formula & case & functional & remark & core-level W 4f7/2 binding energy (from the Fermi level, calibrated to one measured line) [eV] & core-level W 4f7/2 binding-energy shift (relative to the substrate's own line) [eV] \\
\hline
bare W(110) surface & surface W atom (bonded to 10 W, and to Mo of the adsorbate; level with the adsorbate-free surface's top heavy atom; one of 2 alike) beside the adsorbed product of the step MoCl3* → MoCl2* + Cl* (earlier: MoCl5 dissociates at its bond to Cl, then the fragment gives Cl to the face), adsorbed at an areal density of 0.88/nm² & RPBE ΔSCF on r²SCAN+rVV10 geometries & its lab check passed, but had no case like this; one Cl had left the Mo atom beforehand, which the equation doesn't show; the product may have lower forms & 31.04 & -0.35 \\